DFT results

Formula	System	Method	Remark	Result
self-trapped holes (a peroxide at charge +2) in amorphous Ga-Zn oxide (Ga:Zn = 1:2)	on atoms up to a few Å from an O site at the VB top, whose original bonds to Zn measured 1.94, 1.95, 1.99 and 2.04 Å	DD-PBE0	a learned potential made the glass; not checked against measurements, and a related check on crystals missed; a single hole may be bound too weakly; one site in one model	U_eff -0.56 eV
extra iron atom in an interstitial position near the (001) Si/SiO2 boundary (atomistic model 2)	1.5 Å into the Si from interface 1, bonded to 4 O at charge +2, bonded to 6 Si at charge -2	hybrid DFT (HSE06)	one site in one model; includes a wider rearrangement of the stack; the defect moves or rebonds away from this site; a charge may be bound only by the small cell; its depth differs with its charge	effective correlation energy U for defect charge q = +1 0.94 eV
O vacancy near the amorphous La2O3/amorphous SiO2 interface	layer: amorphous La2O3, distance from interface 1: 3.1 Å, bonded atoms: 4 La	HISS	one site in one model; a lower structure may be missing; the same calculation in HSE06 missed its lab check	effective correlation energy U for defect charge q = +1 0.36 eV
interstitial C defect in the near-interface region of an Al2O3/4H-SiC(0001) stack	a-Al2O3/4H-SiC(000-1) C-face, interface 2, 1.7 Å into the a-Al2O3, q = 0: 1 Al + 2 O neighbours, q = -4: 2 Al + 1 O neighbours	hybrid DFT (HSE06)	one site in one model; includes a wider rearrangement of the stack; its rebonding leaves an atom further out short of a bond; involves a charge that breaks a bond of the interface's own; the defect moves or rebonds away from this site; not converged with the cell's size; this method missed its lab check	effective correlation energy U for defect charge q = -1 0.02 eV; effective correlation energy U for defect charge q = -2 2.08 eV
In_Hf near the a-HfO2/a-InGaZnO4 interface	layer: amorphous HfO2, distance from interface 1: 5.7 Å, bonded atoms: 7 O	hybrid DFT (HSE06)	one site in one model; involves a charge at which the stack's own anions bond to each other; not converged with the cell's size; this method missed its lab check	effective correlation energy U for defect charge q = 0 -1.23 eV
Ga vacancy near the Si3N4/Al0.25Ga0.75N interface, polar faces	5.8 Å into the Al0.25Ga0.75N from interface 1, the metal face, (0001), of Al0.25Ga0.75N against Si3N4, site bonded to 4 N	hybrid DFT (HSE06)	one site in one model; this method missed its lab check	effective correlation energy U for defect charge q = -1 0.36 eV; effective correlation energy U for defect charge q = -2 0.49 eV
Si replacing C near the SiO2/4H-SiC interfaces on both polar faces (model 3)	depth 0.5 Å in 4H-SiC from interface 2, C-face (000-1) 4H-SiC/SiO2, 4-fold Si-coordinated site	HISS	one site in one model; includes a wider rearrangement of the stack; not converged with the cell's size; the same calculation in HSE06 missed its lab check	effective correlation energy U for defect charge q = +1 0.65 eV
N on O's site near the interface of amorphous HfO2 on amorphous InGa3Zn2O8	6.4 Å into the amorphous InGa3Zn2O8 from interface 1, at a site bonded to 2 Ga + 1 In	hybrid DFT (HSE06)	one site in one model; this method missed its lab check	effective correlation energy U for defect charge q = 0 0.13 eV
V_Ga near the interface of pseudomorphic Al0.25Ga0.75N on GaN(0001)	depth 6.2 Å in GaN, interface 1 = Ga-polar (0001) GaN meeting Al0.25Ga0.75N, 4 N nearest neighbours	DFT (r2SCAN)	one site in one model; the same calculation in HSE06 missed its lab check	effective correlation energy U for defect charge q = -1 0.39 eV; effective correlation energy U for defect charge q = -2 0.41 eV
V_O near the interface of orthorhombic HfO2 with its (100) face on amorphous SiO2	1.8 Å into orthorhombic HfO2 from interface 2, site bonded to 3 Hf	DFT (r2SCAN)	one site in one model; not converged with the cell's size; the same calculation in HSE06 missed its lab check	effective correlation energy U for defect charge q = +1 0.13 eV; effective correlation energy U for defect charge q = 0 1.04 eV; effective correlation energy U for defect charge q = -1 -0.14 eV
N on O's site near the interface of amorphous Al2O3 on amorphous InGaZn4O7	2.3 Å into the amorphous Al2O3 from interface 1, at a site bonded to 4 Al	DFT (r2SCAN)	one site in one model; includes a wider rearrangement of the stack; not converged with the cell's size; its depth differs with its charge; the same calculation in HSE06 missed its lab check	effective correlation energy U for defect charge q = +3 0.22 eV; effective correlation energy U for defect charge q = +2 -0.53 eV; effective correlation energy U for defect charge q = +1 0.02 eV
V_O near the interface of orthorhombic Hf0.5Zr0.5O2 with its (100) face on amorphous Al2O3	site with 2 Al and 1 Hf neighbors in amorphous Al2O3, 0.7 Å away from interface 1	DFT (r2SCAN)	one site in one model; a lower structure may be missing; the same calculation in HSE06 missed its lab check	effective correlation energy U for defect charge q = +1 0.44 eV